Calculated properties

M06-2X run on C₆H₈Cl₂N₂Ni (No. 13) finished: calculated minimum vertical band gap = 7.408 eV
rSCAN run on ScAsO4 (P21/c) finished: calculated minimum vertical band gap = 2.585 eV
AM05 run on Ba₄HgPb₂ intermetallic (No. 166), constrained to the Sr₄HgPb₂ lattice (remark: doubtful: the gap is so narrow that the bands may be crossed or inverted) finished: calculated minimum vertical band gap = 0.295 eV
DD-r²SCANH run on cesium platinum telluride (Cs₂PtTe₂) (No. 71) finished: calculated minimum vertical band gap = 2.549 eV
DFT (r2SCAN) run on CsKInBi (R3m), at 2 GPa finished: calculated minimum vertical band gap = 0.981 eV
SCAN0 run on potassium barium tin iodide (K₂BaSnI₆) (No. 146), at 2 GPa finished: calculated minimum vertical band gap = 4.479 eV
hybrid DFT (HSE06) run on Ga₂MgS₂Se₂ (No. 1) finished: calculated minimum vertical band gap = 3.258 eV, Voigt–Reuss–Hill shear modulus = 21.92 GPa, Young's modulus (Voigt–Reuss–Hill average) = 55.36 GPa, VRH Poisson's ratio = 0.262, v_L (polycrystal) = 4.236 km/s, transverse sound velocity v_t of the polycrystalline aggregate = 2.404 km/s
hybrid DFT (HSE06) run on GeSeSnTe (No. 160), ε_biax = -2% in the (101̄0) plane finished: calculated minimum vertical band gap = 0.505 eV, strain-induced change in total energy = 4.993 meV atom⁻¹, average in-plane normal stress (+ tensile, − compressive) = -1.387 GPa
M06-SX run on Ca₂CuInO₃S (No. 129) finished: calculated minimum vertical band gap = 2.319 eV, median optical transition energy = 8.079 eV
evGW0@r²SCAN run on CO₂ (No. 9) finished: calculated minimum vertical band gap = 11.34 eV
B1WC run on In6AlGaSb8 (Amm2) finished: calculated minimum vertical band gap = 0.537 eV
DD-r²SCANH run on BaBi2O4 (R-3m) finished: calculated minimum vertical band gap = 4.338 eV
DD-RSH-CAM+SOC run on Br₅Ca₄Sb (No. 12) finished: calculated minimum vertical band gap = 3.130 eV
vdW-DF-C09 run on Cl₂FLa (No. 194), ε_biax = +1.6% in the (0001) plane (remark: doubtful: it relaxed to a cell whose proportions differ from the given one's by over 8%) finished: calculated minimum vertical band gap = 3.922 eV
HLE17 run on Cs3TaO4 (Imm2) finished: calculated minimum vertical band gap = 4.751 eV
hybrid DFT (HSE06) run on SiSn (No. 156) (remark: doubtful: the k-mesh, or the interpolation on it, may be too coarse) finished: calculated minimum vertical band gap = 1.039 eV, median optical transition energy = 3.918 eV